First-principles data

gamma-GaSe, indium substitutional on gallium (In(Ga)) (site 2 of 2), 1-in-14 replacement by r2SCAN+D3(BJ) (remark: doubtful) => c lattice constant 24.21 Å
TiPdGe (P-62m), Sb substituting for Pd, 16.7% Sb by DFT-r2SCAN => c lattice constant 3.789 Å, average bond length at the dopant site (4 nearest neighbors) 2.750 Å, per-atom volume change ΔV/V_0 3.964 %
Zn₂SiO₄ phase II, scandium substitutional on zinc (Sc(Zn)), 1-in-8 replacement by DFT-r2SCAN => c lattice constant 6.497 Å, average bond length at the dopant site (4 nearest neighbors) 2.038 Å, per-atom volume change ΔV/V_0 2.021 %
orthorhombic Ga₅AlAs₄Sb₂ (Pmm2), phosphorus substitutional on antimony (P(Sb)) (next to 2 Al and 2 Ga), 25% P substitution by DFT-HSE06 (remark: doubtful) => c lattice constant 17.29 Å
hexagonal Nb₃S₄ (P6₃/m), lanthanum substitutional on niobium (La(Nb)), 16.7% La substitution by DFT-r2SCAN => c lattice constant 3.455 Å, per-atom volume change ΔV/V_0 13.41 %
monoclinic BaWO₄ (C2/c), germanium substitutional on oxygen (Ge(O)), 1-in-16 replacement by DFT-HSE06 => c lattice constant 13.66 Å, average distance from the dopant atom to the nearest neighboring atom 2.054 Å, per-atom volume change ΔV/V_0 6.297 %
Sb4Te3 (C2/m), As substituting for Sb (site 4 of 4), 1 in 24 by r2SCAN+D3(BJ) (remark: doubtful) => c lattice constant 28.13 Å
tetragonal YNbO₄ (I4₁/a), tellurium substitutional on niobium (Te(Nb)), 25% Te substitution by DFT-HSE06 (remark: doubtful: a reported test of magnetic order or of stability may not show what is said of it) => c lattice constant 11.00 Å, average bond length at the dopant site (4 nearest neighbors) 1.939 Å, per-atom volume change ΔV/V_0 0.689 %